We ran DFT-r2SCAN on Be4SiC3N8 (C2) and found that its static dielectric constant is 8.4.
We ran SevenNet-0 (machine-learned potential) on InSnF₅ (Immm) and found that its lowest optical phonon at the zone centre (negative if imaginary) is 43.76 cm⁻¹.
When Sn₃Se₂Te (C2/c) (constrained to the Pb₃Se₂Te lattice) is calculated with DFT-r2SCAN, the mean distance to the nearest neighbour is 2.956 Å and the mean distance from the Sn site to its 6 nearest neighbours is 3.155 Å.
When LaH₂Br (R-3m) is calculated with r2SCAN+rVV10, the mean electron effective mass is 2.45 electron masses.
When Sn3S3Se2Te (P3m1) is calculated with r2SCAN+D3(BJ), the volume is 24.9 Å³ per atom.
We ran r2SCAN+D3(BJ)-ATM on LuHfSbO₆ (P312) and found that its lowest optical phonon at the zone centre (negative if imaginary) is 83.39 cm⁻¹, its mean electronic relative permittivity is 3.920, its long-wavelength refractive index (mean over directions) is 1.980 and its birefringence (extraordinary less ordinary index) is -0.163.
When Cu4Si (I4/m) (+1.5% uniaxial strain along [001]) is calculated with DFT-r2SCAN (remark: without LO-TO splitting), the highest zone-center phonon frequency is 282 cm⁻¹.
We ran MACE-MPA-0 (machine-learned potential) on Sr2Ni2SiGe5 (Amm2) and found that its transverse speed of sound in a polycrystal is 2.562 km/s and its elastic Debye temperature is 316.9 K.